Calculated properties

Experimentally, CaAl2Si2 (CaAl2Si2 type, P-3m1) has a Debye temperature of 390 K (calorimetric, relaxation calorimetry). Calculations on CaAl2Si2 (space group P63/mmc) with DFT-r2SCAN (remark: metallic, and in good metals electrons carry most of the heat) yield a Wiedemann–Franz estimate of the electron thermal conductivity in PBEsol at 300 K of 30 W/m-K, a B/G ratio of 1.81, a P-wave velocity V_P of 6.93 km s⁻¹, a transverse elastic wave velocity v_t of 3.91 km s⁻¹, an average sound speed v_avg of 4.35 km s⁻¹, a Debye temp. of 468 K and a κ_L,min of 1.1 W/m-K.
Calculations on MgAg6Al (space group P-6m2) with DFT-r2SCAN (remark: metallic, and in good metals electrons carry most of the heat) yield an electronic part of the thermal conductivity at 300 K derived from the electrical resistivity via the W–F law of 110 W/m-K, a B/G ratio of 4.12, a P-wave velocity V_P of 3.93 km s⁻¹, a transverse elastic wave velocity v_t of 1.68 km s⁻¹, an average sound speed v_avg of 1.90 km s⁻¹, a Debye temp. of 220 K and a κ_L,min of 0.61 W/m-K.